Calculated properties

* zincblende Si0.5Ge0.5, (110) facet, film thickness: 15.9 Å, termination: H: HSE06@PBE conduction band minimum below the vacuum level 3.30 eV
* WSSe (No. 164), atomically thin sheet, 2-layer slab: r²SCAN conduction band minimum below the vacuum level 3.44 eV
* β-zirconium nitride chloride, atomically thin sheet, 2-layer slab: rev-vdW-DF2 conduction band minimum below the vacuum level 4.97 eV
* cubic K2SiF6 (Fm-3m), (110) surface, 5.7 Å film: DFT-LDA conduction band minimum below the vacuum level 1.69 eV
* KCrS2 (R-3m), (11-20) surface, 5.4 Å film: GGA-PBE conduction band minimum below the vacuum level 2.81 eV
* CdSb-type zinc monoarsenide, (001) facet, slab thickness = 11.5 Å: PBE+D3 conduction band minimum below the vacuum level 4.12 eV
* Ga2AlPSb2 (No. 156), (11-20) facet, slab thickness = 8.4 Å: GGA-PBE conduction band minimum below the vacuum level 3.90 eV
* CdZnSe2 (R3m), (11-20) surface, 10.3 Å film: PBE+D3(BJ) conduction band minimum below the vacuum level 4.13 eV